1. substitutional chlorine impurity (Cl_O) in an amorphous oxide of In and Zn in the atomic ratio 2:1, at an O site originally bonded to Zn at 1.87 Å, In at 2.04 Å, Zn at 2.05 Å, Fermi level at the conduction band minimum, against ½Cl2 and ½O2: HSE06 (relaxed in HSE06) (remark: a learned potential made the glass; not checked against measurements; one site in one model; includes a lasting rearrangement of the glass) E^f (q = +1) 0.12 eV
2. monoclinic ZrO2 (space group P21/c), Hf on Zr's site next to Y on Zr's site, charge -1, atom: Hf with 7 O at 2.06 to 2.23 Å, part of the defect: r²SCAN ΔSCF (remark: such values missed their lab check, which had only other elements; the frozen core may make Hf's shifts 10 to 20% too large) Hf 4f BE shift referenced to the hafnium-on-zirconium defect with charge 0 -0.17 eV, initial-state contribution to the Hf 4f core-level shift relative to substitutional Hf on the Zr site in charge state 0 -0.17 eV, core-hole screening contribution to the Hf 4f binding-energy shift with respect to substitutional Hf_Zr with charge 0 0.00 eV
3. bare NiSi(010), in the setting Pnma, whose b is the shortest axis, surface Si atom (bonded to 4 Ni, and to C and Co of the adsorbate; 0.2 Å above the adsorbate-free surface's top heavy atom) beside intact adsorbed CoCp(CO)2, coverage 0.89 per nm²: RPBE ΔSCF on r²SCAN+rVV10 geometries (remark: its lab check passed, but had no case like this; the thin slab distorts; the surface is metastable, as it has a lower form; partly dissociated, with a bond stretched by over 18%) Si 2p3/2 binding energy (referenced to the Fermi level, calibrated to one measured line) 99.54 eV, Si 2p3/2 binding energy shift relative to the substrate peak -0.13 eV
4. tetragonal germanium dioxide, aluminum–nitrogen complex (Al_{Ge}–N_{O}), charge +1, spin 1/2, about C1 symmetry, nucleus: Ge with 6 O at 1.82 to 2.03 Å, 2.78 Å from the atom with the most spin: r²SCAN on HSE06 geometries (remark: this charge is never the stable one) e²qQ/h of ⁷³Ge 20.9 MHz, site spin magnetisation (Voronoi-cell integration) 0.009 electrons
5. Ag grain-boundary diffusion in the (10-12)[1-210] symmetric tilt GB of HCP Ru: DFT (PBEsol) (remark: the same calculation in r2SCAN missed its lab check) E_segr vs the solute in its ground-state site in bulk Ru (<0 = bound) -0.60 eV
6. monoclinic hafnium oxide (space group P21/c, no. 14), nitrogen–sulfur complex (N_{O}–S_{O}), charge 0, spin 1/2, on the O site with 4 Hf at a mean 2.20 Å and the O site with 3 Hf at a mean 2.08 Å, about C1 symmetry, nucleus: Hf with 6 O at 2.04 to 2.25 Å and 1 N at 2.33 Å, 2.33 Å from the atom with the most spin: hybrid DFT (HSE06) (remark: this charge is never the stable one; the isotropic part lacks core polarization) Hf-177 isotropic HFCC 52.4 MHz, ¹⁷⁷Hf dipolar HFC A_dip (A∥ = A_iso + 2A_dip) 8.02 MHz
7. 4H-silicon carbide, chlorine–gallium complex (Cl_{C}–Ga_{Si}), 4H polytype, charge +1, spin 1/2, on the hexagonal site of C and the hexagonal site of Si, about Cs symmetry, nucleus: Cl with 3 Si at 2.22 to 2.47 Å and 1 Ga at 2.36 Å, part of the defect, 2.47 Å from the atom with the most spin: PBEsol on HSE06 geometries (remark: the sign means little, as η is near 1) eQV_zz/h for ³⁵Cl 12.1 MHz
8. amorphous In-Ga-Zn-O (In:Ga:Zn = 1:2:1), In atom (neighbours O at 2.16, 2.20, 2.21, 2.24, 2.32 and 2.34 Å; nearest metal Ga at 3.06 Å; 2.68 Å from the defect) at an O vacancy with one H 3.7 Å away (charge 0; as H on metal; the missing O was bonded to 1 In and 2 Ga; the metals nearest to the vacant site are In at 1.7 Å, Ga at 1.8 Å, In at 2.7 Å, Ga at 2.8 Å and Ga at 3.2 Å): DFT (r2SCAN) (remark: not checked against measurements; a learned potential made the glass; it may ionize in a larger cell; this method's Ga and In couplings were 30 to 70% too small in two measured radicals; the isotropic part lacks core polarization; this form is never the stable one in HSE06) A_iso(¹¹⁵In) 167 MHz, principal hyperfine parameter A_ii of ¹¹⁵In (smallest in magnitude) 167 MHz, ¹¹⁵In A-tensor principal value (middle by absolute value) 167 MHz, A_max(¹¹⁵In) (hyperfine principal value of largest magnitude) 168 MHz
9. wurtzite AlN (space group P63mc), P on N's site, net spin 1 μB at charge +3 and 0 μB at charge +2: hybrid DFT (HSE06) (remark: the same atoms are lower as another defect; such values missed their lab check) luminescence band width at 0 K for capture of an electron by the defect with charge +3 0.58 eV
10. As vacancy near the HfO2/In-terminated InAs(001) interface, 5.0 Å into the InAs from interface 1, the upper cation-terminated (001) face of InAs against HfO2, at a site bonded to 4 In: hybrid DFT (HSE06) (remark: one site in one model; one charge is only metastable; this method missed its lab check) E(+2/+1) − E_V, with E_V of amorphous HfO2 2.24 eV, trap depth below the conduction band of amorphous HfO2, +2/+1 transition 3.31 eV, (+1/0) charge transition level above the VBM of InAs 0.81 eV, (+1/0) charge transition level below the CBM of InAs -0.57 eV, E(+1/0) − E_V, with E_V of amorphous HfO2 3.33 eV, trap depth below the conduction band of amorphous HfO2, +1/0 transition 2.22 eV
11. amorphous Al2O3 with 7.2×10¹⁴ F atoms/cm², ligand transfer F* + AlH(CH3)2 → H* + AlF(CH3)2, which hands H to a top Al atom (originally bonded to 2 O and 2 F), 1.11 nm² cell: ωB97M-V//r²SCAN+rVV10 (remark: not checked against measurements; one patch of a glass that a learned potential made; the surface is metastable, as it has a lower form) relative energy of the most stable bound configuration found, referenced to the separated reactants -2.35 eV, reaction energy from the most strongly bound state found to the separated products 2.18 eV
12. zinc oxide (ZnO), zinc-site bismuth, net spin 1 μB at charge +2 and 0 μB at charge +1: HISS (remark: such barriers missed their lab check, and real ones can be far lower) Marcus barrier for conduction-band electron capture by the +2 charge state 1.00 eV, height of the crossing point above the initial-state minimum in the configuration coordinate diagram, hole capture at q = +1 0.00 eV, Marcus barrier for hole capture in charge state +1 0.00 eV